Calculated properties

wurtzite AlN (P63mc), Ge on Al's site next to S on N's site, charge +1, spin 1/2, about Cs symmetry, nucleus: N with 3 Al at 1.88 to 1.92 Å and 1 Ge at 1.90 Å, 1.9 Å from the atom with the most spin, mean of 2 alike; DD-PBE0 on HSE06 geometries (remark: this charge is never the stable one); isotropic ¹⁴N hfcc: 48.2 MHz; nitrogen-14 anisotropic hyperfine parameter (A∥ − a)/2: 6.05 MHz; ¹⁴N NQCC: 1.70 MHz; Voronoi atomic spin population ρ: 0.124 electrons